crystal; space group; case; method; result
defect chalcopyrite HgAl2S4; -; -; hybrid DFT (HSE06); computed band gap 3.21 eV
Cs3InGa2S6; #15; window: 120 400; r²SCAN+rVV10; "dominant Raman peak position (120–400 cm⁻¹ window) 340 cm^-1; absolute Raman efficiency of the dominant line in the 120–400 cm⁻¹ window 465.2 10⁻⁹ per cm and steradian; total Raman scattering efficiency in the 120–400 cm⁻¹ range (excluding LO modes) 837.4 10⁻⁹ per cm and steradian; area of the most intense Raman band in the 120–400 cm⁻¹ range as a percentage of the full-spectrum area 46 %; maximum zone-center phonon frequency without the nonanalytic correction 379 cm^-1"